First-principles data

amorphous Si<sub>3</sub>N<sub>4</sub> surface with 4.3 NH<sub>2</sub> nm⁻² and 4.3 NH nm⁻², inhibitor layer of trimethoxy(phenyl)silane (bound by SiPh(OMe)3 + H* → SiC8H11O2* + CH4O), surface cell area 1.16 nm², 0.9 molecules nm⁻² by r²SCAN+rVV10 (remark: one patch of a glass that a learned potential made; the slab has a lower form; this layer may not form) => fractional surface coverage by the molecules' van der Waals spheres 0.41, maximum opening diameter 6.3 Å, mean h<sub>top</sub> of the molecules, measured from the surface 5.1 Å